Calculated properties

Q: What does optB88-vdW//r2SCAN+rVV10 give for the reaction O-H* + Mn(iPr-amd)2 → O-Mn(iPr-amd)* + HiPr-amd (Mn(iPr-amd)2 = bis(N,N'-diisopropylacetamidinato)manganese) on methylated amorphous SiO₂ with 2.8 Si-CH₃/nm² and 1.4 OH/nm² (model of SiOCH) (slab cell with a surface area of 1.45 nm²) (remark: not checked against measurements; one patch of a glass that a learned potential made; the slab may have a lower form)?
A: The ΔE_rxn (separated reactants → adsorbed products) is -2.33 eV, the ΔE, separated reactants → separated products is -0.52 eV and the E_des of the gaseous product is 1.82 eV.

Q: What does HSE06-D3(BJ)//r2SCAN+rVV10 give for the reaction [C6H6N]* + MoO2Cl2 → Cl* + [C6H6N]MoO2Cl at a full inhibitor layer of aniline (bound by aniline + NH2* → C6H6N* + NH3; 3.8 per nm²) on aminated m-HfO₂(001) slab carrying bridge-bonded NH₂ (3.8 nm⁻²) and bridge-bonded OH (3.8 nm⁻²) (slab cell with a surface area of 1.06 nm²) (remark: not checked against measurements; an unconfirmed saddle; the slab has a lower form)?
A: The transition-state energy relative to the separated reactants is 0.50 eV and the activation barrier relative to the adsorbed state is 1.22 eV.

Q: What does r2SCAN+rVV10 give for the reaction [C6H6N]* + AlHMe2 → Me* + [C6H6N]AlHMe* (AlHMe2 = hydridodimethylaluminium) at a full inhibitor layer of aniline (bound by aniline → C6H6N* + ½ H2; 4.5 per nm²), less one molecule per cell, on pristine TiN(100) (slab cell with a surface area of 1.78 nm²) (remark: not checked against measurements; a lower path may exist; its electronic state is in doubt; the top may be a constrained point on the way into the layer; the top of the way in, as none of the reaction's own was located)?
A: The transition-state energy relative to the separated reactants is -0.22 eV.

Q: What does r2SCAN+rVV10 give for the reaction O-H* + Ru(tmm)(CO)3 → O-Ru(CO)3(tmm·H)* (Ru(tmm)(CO)3 = tricarbonyl(trimethylenemethane)ruthenium) on hydroxylated hexagonal La₂O₃(0001) slab with a surface OH concentration of 10.0 nm⁻² (slab cell with a surface area of 1.20 nm²) (remark: not checked against measurements; the slab has a lower form; the surface has many forms, and lower ones may exist)?
A: The ΔE_rxn (separated reactants → adsorbed products) is -0.34 eV.

Q: What does transition-state theory on optB88-vdW//r2SCAN+rVV10 give for the reaction O-H* + MoCl5 → O-MoCl4* + HCl at a full inhibitor layer of (dimethylamino)dimethyl(3,3,3-trifluoropropyl)silane (bound by SiMe2(C2H4CF3)(NMe2) + H* → SiC5H10F3* + C2H7N; 1.8 per nm²) on amorphous Al2O3 with 7.2 OH per nm² (1.11 nm² cell, gas at 10 Pa) (remark: not checked against measurements; an unconfirmed saddle; one patch of a glass that a learned potential made; the slab has a lower form; with estimated vibrations)?
A: The log10 of the site-normalized net reaction rate in s⁻¹ at 250 °C, with competing channels neglected is -4.8, the log10 of the site-normalized net reaction rate in s⁻¹ at 400 °C, with competing channels neglected is -4.2 and the log10 of the site-normalized net reaction rate in s⁻¹ at 550 °C, with competing channels neglected is -3.8.

Q: What does transition-state theory on r2SCAN+rVV10 give for the reaction SiH(NMe2)3 → Si(NMe2)3* + H* (SiH(NMe2)3 = tris(dimethylamino)silane) at a full inhibitor layer of butanethiol (bound by BuSH → C4H9S* + ½ H2; 6.1 per nm²) on clean Cu(111) surface (at a gas pressure of 10 Pa, in a 1.48 nm² simulation cell) (remark: not checked against measurements; a structure isn't fully relaxed; a surface atom is drawn up, over an unknown barrier; from a constrained structure, not a true saddle; its electronic state is in doubt; the final products' energy is unknown; with estimated vibrations)?
A: The log10 of the site-normalized net reaction rate in s⁻¹ at 150 °C, with competing channels neglected is -46.0, the log10 of the site-normalized net reaction rate in s⁻¹ at 250 °C, with competing channels neglected is -37.7 and the log10 of the site-normalized net reaction rate in s⁻¹ at 350 °C, with competing channels neglected is -32.0.

Q: What does rev-vdW-DF2//r2SCAN+rVV10 give for the reaction C6H9* + H2O → BuCCH + OH* at a full inhibitor layer of 1-hexyne (bound by BuCCH → C6H9* + ½ H2; 5.4 per nm²) on clean W(110) surface (slab cell with a surface area of 1.48 nm²) (remark: r2SCAN+rVV10 missed its lab check on layers' densities and losses)?
A: The activation barrier relative to the adsorbed state is 0.37 eV, the transition-state energy relative to the separated reactants is 0.04 eV, the ΔE_rxn (separated reactants → adsorbed products) is -1.44 eV, the ΔE, separated reactants → separated products is 2.69 eV and the E_des of the gaseous product is 4.13 eV.

Task: estimate the transition-state theory on rev-vdW-DF2//r2SCAN+rVV10 result for the reaction NH2* + OctPO3H2 → C8H18O3P* + NH3 (OctPO3H2 = octylphosphonic acid) on amorphous Si3N4 with 4.3 NH2 and 4.3 NH per nm² (2.33 nm² cell, gas at 10 Pa) (remark: not checked against measurements; its edge-sharing tetrahedra may be unusually reactive; one patch of a glass that a learned potential made; other bonds change too; the slab has a lower form).
Answer: log10 of the rate coefficient for desorption of the gaseous product in s⁻¹ at 250 °C 10.8